| Formula | Symmetry | Case | Functional | Average outward breathing displacement of the defect's nearest neighbours [Å] | Maximum change in position of a host atom [Å] |
|---|---|---|---|---|---|
| In2TeS4 | I4/m | neutral Te vacancy, 28-atom cell | r²SCAN | 0.079 | 0.158 |
| monoclinic hafnium zirconium vanadium selenide (Hf<sub>2</sub>ZrVSe<sub>8</sub>) | P2/m | neutral hafnium vacancy (site 2 of 2), 24-atom cell | r²SCAN+D3(BJ) | -0.249 | 0.677 |
| yttrium rhodium fluoride (YRhF6) | R-3, rhombohedral | neutral Rh_Y, supercell size: 32 atoms | r²SCAN | -0.137 | 0.173 |
| Ba5LaO6 | C2/m | neutral O vacancy (site 2 of 2), 36-atom cell | r²SCAN | 0.088 | 0.117 |